Calculated properties

Compound & Space group & Case & Theory & Density of states N(E) averaged over approximately E$_{F}$ ± 0.4 eV [states/eV per atom] \\
\hline
PtTi$_{2}$ScN & No. 140 & neutral vacancy on the platinum sublattice, periodic cell with 30 atoms & r²SCAN+SOC & 0.549 \\